{"formula": "Nb₄Mo₃Cr", "sg": "P4/mmm, #123", "case": "Zr_Nb defect (8-fold site), sublattice concentration 1/16", "xc": "r²SCAN", "cell length a [Å]": 3.196, "unit cell dimension c [Å]": 12.77, "mean dopant-site bond length (CN = 8) [Å]": 2.812, "change in average atomic volume [%]": 0.582}
{"formula": "CuAu-type copper indium sulfide", "case": "Sb_In defect, 12.5% Sb doping", "xc": "r²SCAN", "cell length a [Å]": 3.953, "unit cell dimension c [Å]": 5.504, "mean dopant-site bond length (CN = 4) [Å]": 2.653, "change in average atomic volume [%]": 1.345}